Task: estimate the r²SCAN+rVV10 result for the reaction O-H* + HfI4 → O-HfI3* + HI on methylated amorphous SiO2 (a model of SiOCH), with 2.8 Si-CH3 and 1.4 OH per nm² (1.45 nm² cell) (remark: one patch of a glass that a learned potential made; the slab may have a lower form).
Answer: Bader charge of the reacting O atom at the transition state -1.45 e, Bader charge of the reacting H atom at the transition state 0.29 e, Bader charge of the reacting Hf atom at the transition state 2.19 e and Bader charge of the reacting I atom at the transition state -0.30 e